| formula | space group | system | functional | remark | result |
|---|---|---|---|---|---|
| GaInCdSe$_{2}$Te$_{2}$ | C2 | - | HSE | - | calculated widest gap near the Fermi level 1.812 eV; calculated gap between filled and empty levels 1.812 eV |
| Fe11Si5 | Pm-3m | V substituting for Si (site 1 of 3), 20% V | GGA-PBEsol | - | lattice constant a 5.526 Å; mean distance from the doped site to its 8 nearest neighbours 2.392 Å; change in volume per atom 1.310 % |
| Ni$_{2}$PtFe$_{2}$Mn | P4mm | - | HSE | not the ground state; doubtful: the cells may be in different spin or electronic states, so their differences needn't come from the stated change | density of states within about 0.2 eV of the Fermi level 0.330 states/eV per atom; spin polarisation near the Fermi level -30.46 %; largest spin moment on one atom 4.028 μB |
| ordered PdIn$_{0.5}$Al$_{0.5}$ | P4/mmm | - | HSE | - | calculated band gap 0.0 eV |